V2CoPt2 [No. 12] by DFT-r2SCAN -> V_zz at the Pt nucleus -3.81 ×10²¹ V/m², electric field gradient asymmetry η at the platinum nucleus 0.40
Au2Be [I4/mmm] by DFT-r2SCAN -> V_zz at the Au nucleus 2.14 ×10²¹ V/m², electric field gradient asymmetry η at the gold nucleus 0.00, Au quadrupolar coupling magnitude 28.3 MHz, highest ν_NQR(Au) 14.2 MHz
Ca3Au2Sb2 [C2/m] by r2SCAN+rVV10 -> V_zz at the Au nucleus 31.3 ×10²¹ V/m², electric field gradient asymmetry η at the gold nucleus 0.32, Au quadrupolar coupling magnitude 414 MHz, highest ν_NQR(Au) 211 MHz
La6RuAu2 [No. 14] by DFT-r2SCAN -> V_zz at the Au nucleus -12.5 ×10²¹ V/m², electric field gradient asymmetry η at the gold nucleus 0.99